Simulation summary

Formula, Symmetry, System, lab value, Functional, Remark, Largest local magnetic moment (spin contribution) [Bohr magnetons]
CoAs2O6(10-11) surface, "P-31m, no. 162", 9.1 Å film, -, r²SCAN+rVV10, not the ground state, 2.681
UVC2(100) surface, "Pnma, no. 62", 11.0 Å film, -, DFT (r2SCAN), "doubtful: differences from other cells or methods may come from unequal k-meshes, smearings or other settings", 1.766
KSr2RuO5(010) surface, "Immm, no. 71", 6.1 Å film, -, DFT (r2SCAN), not the ground state, 1.600
LaInF6, Fm-3m, "neutral H interstitial, 32-atom cell", -, DFT (PBEsol), doubtful: two programs disagree under PBEsol, 0.905
SrCrF6, R-3m, "(11-20) surface, 10.7 Å film", -, DFT (r2SCAN), -, 2.008
BaIrPtS5O, "P1, no. 1", -, -, hybrid DFT (HSE06), -, 0.379
Tl2InTiCl6, R-3, "Pt substituting for Ti, 1 in 4", -, MS-PBEl, -, 0.886
UOS, "P4/nmm, no. 129", -, "ordered moment 2 μB (PbFCl type, for U)", PBEsol+U, -, 1.712
Cd2Mn3O8(110) surface, "C2/m, no. 12", 5.0 Å film, -, DFT (PBEsol), not the ground state, 2.611
Bi2InSbTe6, -, "film with its surfaces parallel to the (010) planes, about 10 Å thick (on the ordered crystal's own axes), with V for the outermost Sb", -, MGGAC, -, 2.585
MnN4H8Cl2, "C2/m, no. 12", -, -, r²SCAN+rVV10, -, 4.428
NaMg7C12, "C2/m, no. 12", close pair, -, DFT (r2SCAN), -, 0.076
orthorhombic LaInO3, "Pnma, no. 62", "rhenium dopant on an indium site, 1 in 8", -, r²SCAN+rVV10, "doubtful: differences from other cells or methods may come from unequal k-meshes, smearings or other settings", 1.194
TlCrBF6, P1, -, -, optB88-vdW, -, 3.600
NaRhF6(001) surface, "Fm-3m, no. 225", 12.5 Å film, -, hybrid DFT (HSE06), -, 1.200
FeRhNi6, "P-6m2, no. 187", "neutral iron antisite on the nickel site (site 2 of 2), 24-atom cell", -, hybrid DFT (HSE06), -, 3.456